| Crystal | Symmetry | Functional | Result |
|---|---|---|---|
| B2 LuMg | Pm-3m | r²SCAN | crystallographic density Dx 6.44 g/cm³; formation energy with respect to competing phases -6 meV/atom; cohesive energy Ec 3.07 eV/atom; density of states at the Fermi energy 1.00 per eV per atom |
| CsAu3Ga2Sb2 | P-4m2 | r2SCAN+rVV10 | crystallographic density Dx 8.67 g/cm³; cohesive energy Ec 3.18 eV/atom; density of states at the Fermi energy 0.343 per eV per atom |